First-principles data

a single Nb adatom at an A step (with a square microfacet) of Cu(111) by r²SCAN+rVV10 (remark: the adatom is metastable, as it's lower once it enters or rearranges the surface) -> distance to the nearest Cu atom (at the step's foot) 2.55 Å, Bader charge (at the step's foot) 0.79 e, magnitude of its Hirshfeld spin moment (at the step's foot) 2.13 μB